{"formula": "B3 C3 Li1 Mg1(0001) surface", "sg": "P6₃22", "xc": "r2SCAN", "remark": "may be polar", "surface energy [J/m²]": 1.80}
{"formula": "Cr1 H2 O4 V1(10-1) surface", "sg": "P2₁/c", "xc": "r2SCAN+rVV10", "surface energy [J/m²]": 1.41}
{"formula": "terbium orthoniobate (TbNbO₄)", "sg": "I4₁/amd", "case": "(310) surface", "xc": "r2SCAN", "surface energy [J/m²]": 0.81}
{"formula": "TaO", "sg": "Pm-3m", "case": "(111) surface", "xc": "PBEsol", "surface energy [J/m²]": 2.43}
{"formula": "CuAu-ordered copper aluminium diselenide(001) surface", "xc": "r2SCAN", "surface energy [J/m²]": 0.35}
{"formula": "Ni3 Pd1 Si4(111) surface", "sg": "Pm", "case": "nonmagnetic calculation", "xc": "r2SCAN", "surface energy [J/m²]": 1.62}
{"formula": "Ge3 Hf3 Ni1(001) surface", "sg": "C2/m", "case": "nonmagnetic calculation", "xc": "r2SCAN", "surface energy [J/m²]": 1.53}
{"formula": "wurtzite beryllium telluride(10-10) surface", "xc": "r2SCAN", "surface energy [J/m²]": 0.40}
{"formula": "Ag2 Si1 Te4 Zn1(001) surface", "sg": "I-42m", "xc": "r2SCAN", "surface energy [J/m²]": 0.28}
{"formula": "Cr1 F6 Li1 Tl2(10-12) surface", "sg": "P-3m1", "xc": "r2SCAN", "surface energy [J/m²]": 0.30}
{"formula": "Mg1 Sb2 Sr1 Zn1(11-20) surface", "sg": "P3m1", "xc": "r2SCAN", "surface energy [J/m²]": 0.56}
{"formula": "Ta1 Ti2(110) surface", "sg": "I4/mmm", "xc": "LDA", "surface energy [J/m²]": 2.22}
{"formula": "Sb2 Te3 Zn4(105) surface", "sg": "P2₁2₁2", "xc": "r2SCAN+rVV10", "surface energy [J/m²]": 0.47}
{"formula": "Ag3 Ge3 P6 Si1 Sn1(101) surface", "sg": "Fmm2", "xc": "r2SCAN+rVV10", "surface energy [J/m²]": 1.02}
{"formula": "Be1 Ir1(10-10) surface", "sg": "P-6m2", "xc": "r2SCAN", "surface energy [J/m²]": 2.57}
{"formula": "N7 Y2 Zr6(100) surface", "sg": "Fm-3m", "xc": "PBEsol", "surface energy [J/m²]": 1.51}
{"formula": "TlBi3Te2I6", "sg": "C2", "case": "(021) surface", "xc": "r2SCAN+rVV10", "surface energy [J/m²]": 0.26}
{"formula": "ZnGe4Te5", "sg": "P3m1", "case": "(11-20) surface", "xc": "r2SCAN+rVV10", "surface energy [J/m²]": 0.45}
{"formula": "Ga3 H1 N3 Na1(01-11) surface", "sg": "P3m1", "xc": "r2SCAN", "remark": "may be polar", "surface energy [J/m²]": 1.70}
{"formula": "Cs2Bi2V2MoO12", "sg": "Cc", "case": "(100) surface", "xc": "r2SCAN", "surface energy [J/m²]": 0.31}
{"formula": "Sn5P12S5", "sg": "P21", "case": "(10-2) surface", "xc": "r2SCAN+rVV10", "surface energy [J/m²]": 0.41}
{"formula": "cubic Laves phase HfCo₂(210) surface", "xc": "r2SCAN", "surface energy [J/m²]": 2.63}
{"formula": "KPrSnSe3", "sg": "P3m1", "case": "(01-11) surface", "xc": "r2SCAN+rVV10", "surface energy [J/m²]": 0.49}
{"formula": "Br5 Sn2 Tl1(10-2) surface", "sg": "P2₁/c", "xc": "r2SCAN+rVV10", "surface energy [J/m²]": 0.23}
{"formula": "F4 H2 K1 Mg2 Na1(100) surface", "sg": "Immm", "xc": "r2SCAN", "surface energy [J/m²]": 0.50}
{"formula": "Ba1 Ga3 Ge15 In5 Sr3(12-32) surface", "sg": "R3", "xc": "r2SCAN", "surface energy [J/m²]": 0.73}
{"formula": "B2 Cr1 Nd1 O6(01-12) surface", "sg": "R-3", "xc": "r2SCAN", "surface energy [J/m²]": 1.11}
{"formula": "Ge3 Nb13(201) surface", "sg": "Fm-3", "xc": "r2SCAN", "surface energy [J/m²]": 2.34}
{"formula": "CaBi4Ti4O15", "sg": "Cmc21", "case": "(001) surface", "xc": "r2SCAN", "surface energy [J/m²]": 0.86}
{"formula": "CaY3O2N2", "sg": "R-3m", "case": "(01-18) surface", "xc": "r2SCAN", "surface energy [J/m²]": 1.08}
{"formula": "Ge1 Mg6 Sb1(103) surface", "sg": "P4/nmm", "xc": "r2SCAN+rVV10", "surface energy [J/m²]": 0.72}
{"formula": "F5 I1 Sr1(100) surface", "sg": "Cm", "xc": "r2SCAN", "remark": "may be polar", "surface energy [J/m²]": 0.41}